Task: estimate the DFT (PBEsol) result for the (110) facet of ordered Hf0.5Ti0.5Si2 in F222 (6.3 Å thin film).
Answer: conduction band minimum below the vacuum level 4.06 eV

Q: What does PBEsol+D3(BJ) give for a (110) film of CdTe (about 12 Å thick, with S for the outermost Te)?
A: The conduction band minimum below the vacuum level is 4.71 eV.

Measurements on SnS2 (P-3m1) find an electron affinity of 4.16 eV (single crystal, 300 K, slight surface contamination, possible band bending, XPS and IPES).
Q: What does PBE+D3(BJ) give for a sheet of 2H-SnS2 in P-3m1 (4 layers)?
A: The conduction band minimum below the vacuum level is 5.20 eV.

Task: estimate the HSE06 hybrid DFT result for the (11-20) facet of ordered Si0.5Ge0.25Sn0.25 in R3m (6.1 Å film with H-terminated surfaces).
Answer: conduction band minimum below the vacuum level 2.99 eV

Q: What does revPBE give for the (11-20) facet of YLuO3 in P3m1 (7.2 Å thin film)?
A: The conduction band minimum below the vacuum level is 0.92 eV.

Q: What does WC give for the (010) facet of Ge5Si in Imm2 (18.2 Å film with H-terminated surfaces)?
A: The conduction band minimum below the vacuum level is 3.76 eV.

As measured, InP (F-43m) has an electron affinity of 4.5 eV.
Task: estimate the HSE06@PBE result for the (11-20) facet of WZ InP (10.4 Å thin film).
Answer: conduction band minimum below the vacuum level 3.78 eV

Experimentally, PbS (Fm-3m) has an electron affinity of 4.6 eV (300 K).
Task: estimate the DFT (PBEsol) result for the (001) surface of galena (PbS) in Fm-3m (18.0 Å film).
Answer: conduction band minimum below the vacuum level 3.53 eV